DFT results

An In atom (with a share of the trapped electrons; neighbours O at 2.14, 2.19 and 2.25 Å; nearest metal In at 2.97 Å; 1.51 Å from the defect) at an O vacancy (charge 0; the missing O was bonded to 3 In and 1 Ga; nearest metals In at 1.5 Å, In at 2.1 Å, Ga at 2.5 Å, In at 2.8 Å and Ga at 3.5 Å) in a-InGaZnO4 was studied in r2SCAN (remark: not checked against measurements; a learned potential made the glass; with the core hole its sign may differ), where its initial-state In 1s binding-energy shift (relative to its element's mean in the defect-free film) equals 0.18 eV and its initial-state In 1s binding-energy shift (relative to the same atom without the defect) equals 0.09 eV.